Calculated properties

Calculations on Si–Ge bond cleavage in SiH(OH)₂-GeH₃ (a cluster model of SiGe) by HF in aqueous solution (3 additional explicit water molecules, 1 M etchant, associative mechanism) with ωB97M-V/SMD//B3LYP-D4 (remark: this method missed its lab check) yield an electronic energy of the post-reactive complex measured from the reactants at infinite separation of -150.2 kJ mol⁻¹. With r²SCAN+rVV10, we obtain for an N atom (in C6H18HfN3; bonded to 2 C and Hf, and to Al of the surface; one of 2 alike) of the adsorbed product of the step Hf(NMe2)4 → Hf(NMe2)3* + NMe2* on clean (101̄0)-oriented AlN surface (adsorbed at a surface density of 1.08 × 10¹⁴ per cm²) (remark: the product may have lower forms) a smallest bonded N–C distance of 1.46 Å, a largest bond length d(N–C) of 1.47 Å, a N-Hf bond distance of 2.31 Å, a distance from adsorbate N to the bonded surface Al atom of 1.93 Å and a height relative to the topmost heavy atom of the surface before adsorption of 1.9 Å. Calculations on the gas-phase reaction Hf(iBu)4 → HfH(iBu)3 + Me2C=CH2 with ωB97M-V//PBE0-D3(BJ) (remark: not checked against measurements) yield a ΔrH(298 K) of 114.8 kJ mol⁻¹, a Gibbs free energy change of the reaction at 298 K and 1 bar of 59 kJ mol⁻¹, a Gibbs free energy change of the reaction at 500 K and 1 bar of 19 kJ mol⁻¹ and a Gibbs free energy change of the reaction at 700 K and 1 bar of -22 kJ mol⁻¹. With r²SCAN+rVV10, we obtain for HfI₄ adsorbate on a clean TiSi₂(001) substrate (C54 phase) (0.64 intact molecules per nm²) (remark: the thin slab distorts; the surface is metastable, as it has a lower form) a min. d(Hf–Ti), adsorbate Hf to surface Ti of 3.23 Å, a min. d(I–Ti), adsorbate I to surface Ti of 2.83 Å, a min. d(Hf–Si), adsorbate Hf to surface Si of 2.59 Å and a largest change in d(Hf–I) from the free to the adsorbed molecule of 0.395 Å.